{"compound": "Fe3Ge", "space_group": "Pm-3m", "system": "(111) facet, 8.3 Å thin film", "method": "DFT-PBE", "remark": "doubtful: it includes the strain energy of another functional's geometry", "surface energy [J/m²]": 1.47}
{"compound": "α-Al2O3", "space_group": "R-3c", "system": "neutral O vacancy, 40-atom cell, Al-rich", "method": "MACE-MPA-0+D3(BJ) (machine-learned potential)", "defect formation energy [eV]": 2.82}